Simulation summary

We ran DD-RSH-CAM on Cr on a lattice site in alpha-germanium and found that its r_min(Cr–Ge), charge state q = 0 is 2.50 Å, its Cr off-site displacement, q = 0 is 0.18 Å, its r_min(Cr–Ge), charge state q = -1 is 2.45 Å, its Cr off-site displacement, q = -1 is 0.03 Å, its r_min(Cr–Ge), charge state q = -2 is 2.43 Å and its Cr off-site displacement, q = -2 is 0.05 Å.